Simulation summary

Calculations on a two-dimensional crystal of MoTe2 with HSE06@PBE yield an ionization energy of 4.9 eV.
Calculations on a two-dimensional crystal of WMoS4 (strained +1% along both in-plane axes) with HSE06@PBE yield an ionization energy of 6.0 eV.
With revPBE+D3(BJ), we obtain for a sheet of BSb an ionization energy of 4.5 eV.
Calculations on a two-dimensional crystal of W2Te3S (strained -1.5% along both in-plane axes) with rVV10 (remark: doubtful) yield an ionization energy of 5.1 eV.
Calculations on a sheet of BiSb5Te9 (-1% uniaxial strain in its plane, at right angles to a shortest lattice vector) with revPBE yield an ionization energy of 5.0 eV.
Calculations on a two-dimensional crystal of Sb2SeTe2 (strained +1.5% along both in-plane axes) with LAK (remark: doubtful) yield an ionization energy of 5.0 eV.
Calculations on a sheet of Y2Se3 with PBE yield an ionization energy of 6.7 eV.
With PBE, we obtain for a sheet of Na2H6SnO6 an ionization energy of 5.9 eV.
Calculations on a two-dimensional crystal of In3GaSe3S (strained +1.2% along both in-plane axes) with HSE06@PBE (remark: doubtful) yield an ionization energy of 6.3 eV.
With PBE, we obtain for a sheet of BiSb3Se2Te4 (-0.8% uniaxial strain in its plane, at right angles to a shortest lattice vector) an ionization energy of 4.9 eV.
Calculations on a two-dimensional crystal of Sb4Se3Te3 with PBEsol (remark: doubtful) yield an ionization energy of 4.9 eV.
With SCAN, we obtain for a two-dimensional crystal of GaS (-0.8% uniaxial strain along the shortest lattice vector) an ionization energy of 6.5 eV.
Calculations on a two-dimensional crystal of V2Se3Te (cell parameters taken from Mo2Se3Te) with HSE06 (remark: doubtful: the run may have ended in a false, metastable or unconverged electronic or spin state) yield an ionization energy of 5.2 eV.
Calculations on a two-dimensional crystal of BiSbTe3 (strained +1.5% along both in-plane axes) with HSE06@PBE yield an ionization energy of 5.4 eV.
Calculations on a sheet of CdZnCl4 (+2% biaxial strain in its plane) with r2SCAN yield an ionization energy of 8.3 eV.
With HSE06@PBE, we obtain for a two-dimensional crystal of BiTeI (strained -0.75% along both in-plane axes) (remark: doubtful) an ionization energy of 5.9 eV.
Calculations on a two-dimensional crystal of CdCl2 (strained +1.6% along both in-plane axes) with PBE yield an ionization energy of 8.2 eV.
With PBE0@PBE, we obtain for a two-dimensional crystal of SnPtSe4 (-1.2% in-plane uniaxial strain perpendicular to the shortest lattice vector) an ionization energy of 6.4 eV.
Calculations on a two-dimensional crystal of Ga3TeSeS (strained +0.75% along both in-plane axes) with PBEsol yield an ionization energy of 5.6 eV.
With r2SCAN, we obtain for a two-dimensional crystal of W3MoS7Te (strained +2.4% along both in-plane axes) (remark: doubtful) an ionization energy of 5.3 eV.
Calculations on a two-dimensional crystal of HfSSe with PBE yield an ionization energy of 6.0 eV.
Calculations on a two-dimensional crystal of Sn3PtS8 with WC yield an ionization energy of 6.5 eV.
Calculations on a two-dimensional crystal of BiSbSeTe2 (strained +4% along both in-plane axes) with PBE (remark: doubtful) yield an ionization energy of 5.5 eV.
With r2SCAN, we obtain for a two-dimensional crystal of Ga2TeSe (strained +0.5% along both in-plane axes) (remark: doubtful) an ionization energy of 5.9 eV.
Calculations on a two-dimensional crystal of Al2BN3 with HSE06@PBE yield an ionization energy of 6.2 eV.
Calculations on a two-dimensional crystal of In2Ga4Se3S3 (+1.5% uniaxial strain along the shortest lattice vector) with PBE (remark: doubtful) yield an ionization energy of 6.0 eV.
Calculations on a two-dimensional crystal of Sn2SSe (cell parameters taken from Pb2SSe) with PBEsol (remark: doubtful: the k-points may have missed a band edge, or a crossing of bands) yield an ionization energy of 4.6 eV.
With LDA, we obtain for a two-dimensional crystal of Sn3SSe5 (remark: doubtful) an ionization energy of 6.2 eV.
With r2SCAN, we obtain for a two-dimensional crystal of GaSbSeTe2 (remark: doubtful) an ionization energy of 5.4 eV.
With WC, we obtain for a two-dimensional crystal of W2S3Se (remark: doubtful) an ionization energy of 5.7 eV.
With PBEsol, we obtain for a two-dimensional crystal of Hf4Se3S5 an ionization energy of 5.8 eV.
Calculations on a two-dimensional crystal of In3Ga5Se8 with LDA (remark: doubtful) yield an ionization energy of 6.0 eV.